| Formula | Space group | Case | Method | Remark | Ionization energy [eV] |
|---|---|---|---|---|---|
| GeSiO4 | Pc | (010) surface, 15.3 Å film | PBE+D3 | - | 6.8 |
| hexagonal WSeTe | P6_3mc, No. 186 | isolated sheet, 2 monolayers | LDA | doubtful | 4.2 |
| CdMnBr2Cl2 | - | isolated sheet | HSE06 | - | 7.6 |
| rhombohedral scandium orthoaluminate (ScAlO3) | R3c, No. 161 | (11-20) surface, 7.6 Å slab | PBEsol | - | 6.6 |